Simulation summary

According to PBEsol + non-self-consistent spin-orbit coupling on rescaled r2SCAN geometries, a free-standing [100] NW (diameter 0.65 nm) of Ta in Im-3m (6 atoms per repeat, 300 K, current along the wire) (remark: not checked against measurements) has a ballistic conductance at E − EF = -0.2 eV of 6.39 G₀, a ballistic conductance at E − EF = -0.1 eV of 6.95 G₀, a ballistic conductance at E − EF = +0.1 eV of 6.99 G₀ and a ballistic conductance at E − EF = +0.2 eV of 7.50 G₀.